HSEsol gives Cu15Zn2Ga8Al7Te32 (P1) (no spin) a calculated VBM–CBM gap of 1.60 eV.